First-principles data

Compound & Space group & Theory & Remark & Result \\
\hline
CoFe2Ge & P4/mmm, #123 & PET-OMat-S (machine-learned potential) & - & elastic modulus C44 78.66 GPa; νH 0.348 \\
ClF6Na & R-3, #148 & PET-MAD-S 1.6 (machine-learned potential) & - & elastic modulus C44 13.00 GPa; νH 0.390; longitudinal sound velocity vl (polycrystalline) 3.233 km s⁻¹; S-wave velocity of the polycrystalline material 1.374 km s⁻¹; elastic-constant Debye temperature TD 199.4 K \\
BaCu2LaSn2 & P-3m1, #164 & MACE-MPA-0 (machine-learned potential) & - & elastic modulus C44 24.88 GPa; νH 0.259; longitudinal sound velocity vl (polycrystalline) 3.482 km s⁻¹; S-wave velocity of the polycrystalline material 1.986 km s⁻¹; elastic-constant Debye temperature TD 217.8 K \\
CuNa2NbS4 & I-42m, #121 & HSEsol & - & elastic modulus C44 -2.90 GPa \\
AuCu2Zn & P4/mmm, #123 & PET-OMAD-S (machine-learned potential) & - & elastic modulus C44 64.99 GPa; νH 0.350; longitudinal sound velocity vl (polycrystalline) 4.088 km s⁻¹; S-wave velocity of the polycrystalline material 1.964 km s⁻¹; elastic-constant Debye temperature TD 277.8 K \\
WTaAl10 & P312 & EAM (force field) & - & elastic modulus C44 13.77 GPa; νH 0.375; longitudinal sound velocity vl (polycrystalline) 4.269 km s⁻¹; S-wave velocity of the polycrystalline material 1.907 km s⁻¹; elastic-constant Debye temperature TD 249.8 K \\
Al3As3InSb & P3m1, #156 & PET-OMat-S (machine-learned potential) & - & elastic modulus C44 25.89 GPa; νH 0.269; empirically predicted hardness HV 4.571 GPa; longitudinal sound velocity vl (polycrystalline) 4.761 km s⁻¹; S-wave velocity of the polycrystalline material 2.676 km s⁻¹; elastic-constant Debye temperature TD 296.9 K \\
Pd6SbTa & P4/mmm, #123 & PET-OMAD-S (machine-learned potential) & - & elastic modulus C44 84.20 GPa; νH 0.357; longitudinal sound velocity vl (polycrystalline) 4.535 km s⁻¹; S-wave velocity of the polycrystalline material 2.138 km s⁻¹; elastic-constant Debye temperature TD 287.6 K \\
Al3In2P5 & I-4m2, #119 & GFN1-xTB (tight binding) & - & elastic modulus C44 36.22 GPa; νH 0.315; empirically predicted hardness HV 4.401 GPa; longitudinal sound velocity vl (polycrystalline) 5.713 km s⁻¹; S-wave velocity of the polycrystalline material 2.967 km s⁻¹; elastic-constant Debye temperature TD 345.9 K \\
MgMoRh2 & P4/mmm, #123 & PET-OMAD-S (machine-learned potential) & - & elastic modulus C44 119.0 GPa; νH 0.265; longitudinal sound velocity vl (polycrystalline) 5.617 km s⁻¹; S-wave velocity of the polycrystalline material 3.176 km s⁻¹; elastic-constant Debye temperature TD 431.5 K \\
Ag3FTe & R3, #146 & SevenNet-0 (machine-learned potential) & - & elastic modulus C44 5.27 GPa; νH 0.410; longitudinal sound velocity vl (polycrystalline) 1.802 km s⁻¹; S-wave velocity of the polycrystalline material 0.705 km s⁻¹; elastic-constant Debye temperature TD 84.72 K \\
Ti2CoIr3 & R-3m & SevenNet-0 (machine-learned potential) & - & elastic modulus C44 57.51 GPa; νH 0.377; longitudinal sound velocity vl (polycrystalline) 4.860 km s⁻¹; S-wave velocity of the polycrystalline material 2.163 km s⁻¹; elastic-constant Debye temperature TD 296.3 K \\
C2GePZr4 & P-6m2, #187 & PET-OMAD-S (machine-learned potential) & - & elastic modulus C44 120.7 GPa; νH 0.240; longitudinal sound velocity vl (polycrystalline) 6.553 km s⁻¹; S-wave velocity of the polycrystalline material 3.834 km s⁻¹; elastic-constant Debye temperature TD 505.0 K \\
MoCu2 & I4/mmm & PET-OMat-S (machine-learned potential) & - & elastic modulus C44 103.5 GPa; νH 0.354; longitudinal sound velocity vl (polycrystalline) 5.089 km s⁻¹; S-wave velocity of the polycrystalline material 2.417 km s⁻¹; elastic-constant Debye temperature TD 343.1 K \\
Cu3S4Zr & I-42m, #121 & PET-MAD-S 1.6 (machine-learned potential) & - & elastic modulus C44 17.75 GPa; νH 0.420; longitudinal sound velocity vl (polycrystalline) 4.744 km s⁻¹; S-wave velocity of the polycrystalline material 1.758 km s⁻¹; elastic-constant Debye temperature TD 222.3 K \\
Hf2MnRh & P4/mmm, #123 & SevenNet-l3i5 (machine-learned potential) & - & elastic modulus C44 11.58 GPa; νH 0.445; longitudinal sound velocity vl (polycrystalline) 3.720 km s⁻¹; S-wave velocity of the polycrystalline material 1.171 km s⁻¹; elastic-constant Debye temperature TD 154.6 K \\
AlAs6Ga2In3 & P-4m2, #115 & PBEsol & - & elastic modulus C44 42.00 GPa; νH 0.277; empirically predicted hardness HV 4.870 GPa; longitudinal sound velocity vl (polycrystalline) 4.461 km s⁻¹; S-wave velocity of the polycrystalline material 2.479 km s⁻¹; elastic-constant Debye temperature TD 279.9 K \\
ScZnZr2 & P4mm, #99 & MACE-MPA-0 (machine-learned potential) & - & elastic modulus C44 55.93 GPa; νH 0.303; longitudinal sound velocity vl (polycrystalline) 4.529 km s⁻¹; S-wave velocity of the polycrystalline material 2.407 km s⁻¹; elastic-constant Debye temperature TD 289.8 K \\
Fe2S3Y & P-3m1, #164 & r2SCAN & not the ground state & elastic modulus C44 -8.87 GPa; maximum site-projected spin moment 3.276 μB \\
Ag5Sn & R32, #155 & MACE-MPA-0 (machine-learned potential) & - & elastic modulus C44 18.45 GPa; νH 0.366; longitudinal sound velocity vl (polycrystalline) 3.057 km s⁻¹; S-wave velocity of the polycrystalline material 1.407 km s⁻¹; elastic-constant Debye temperature TD 177.0 K \\
TiFe4S4 & I4/m & PBEsol & - & elastic modulus C44 56.22 GPa; maximum phonon frequency at Γ (simulation cell) 442.6 cm^-1; maximum site-projected spin moment 1.198 μB; excess enthalpy over a mechanical mixture of I4/m Ti5S4 and I4/m Fe5S4 72.09 meV/atom \\
CoNi4Pt3 & P4/mmm, #123 & MACE-MPA-0 (machine-learned potential) & - & elastic modulus C44 112.8 GPa; νH 0.325; longitudinal sound velocity vl (polycrystalline) 4.878 km s⁻¹; S-wave velocity of the polycrystalline material 2.481 km s⁻¹; elastic-constant Debye temperature TD 352.6 K \\
CaIrGaSi & R3m & PET-OMAD-S (machine-learned potential) & - & elastic modulus C44 29.88 GPa; νH 0.358; longitudinal sound velocity vl (polycrystalline) 4.152 km s⁻¹; S-wave velocity of the polycrystalline material 1.952 km s⁻¹; elastic-constant Debye temperature TD 243.3 K \\
CoSbSn & F-43m, #216 & N12 & - & elastic modulus C44 21.08 GPa; νH 0.365; longitudinal sound velocity vl (polycrystalline) 4.176 km s⁻¹; S-wave velocity of the polycrystalline material 1.927 km s⁻¹; elastic-constant Debye temperature TD 241.5 K \\